DFT results

Task: estimate the a collision-limit estimate on ωB97M-V//PBE0-D3(BJ) result for the gas-phase reaction PbCl4 → PbCl3 + Cl (remark: not checked against measurements).
Answer: upper bound on log10(k∞/s⁻¹) at 200 °C -10.3, upper bound on log10(k∞/s⁻¹) at 300 °C -5.4 and upper bound on log10(k∞/s⁻¹) at 400 °C -2.0

Task: estimate the r2SCAN+rVV10 result for the reaction MoO2Cl2 → MoO2Cl* + Cl* on hydroxyl-covered wurtzite ZnO(0001) (bridging OH coverage 5.6 nm⁻²) (in-plane cell area 1.08 nm²) (remark: this method missed its lab check on barriers; a higher saddle may lie on the way; a lower path may exist; includes a rearrangement of the surface; other bonds change too; the polar slab has an unscreened field).
Answer: ΔE‡ (from the adsorbed state) 0.20 eV

Q: What does DD-RSH-CAM give for Ta at the Al position (Ta_Al) in sapphire (Al2O3)?
A: The full width at half maximum of the emission band at 300 K for hole capture at charge +1 is 0.82 eV.

Task: estimate the r2SCAN+rVV10 result for the reaction Mg-O + H2O → Mg-OH + H-O of one molecule with one Mg-O bond in amorphous MgAl2O4 (at one 2.27 Å bond picked for a low transition state, with the attacked Mg bonded to 5 O, and the leaving O to 2 Al and 2 Mg at angles of 86°, 89° and 127° to the bond) (remark: barely checked against measurements; a learned potential made the glass; other bonds change too; probably about 0.2 eV too low, to judge by coupled cluster on molecules; the search is unsure in glasses with a metal).
Answer: reaction barrier measured from the free molecule and the empty glass -0.33 eV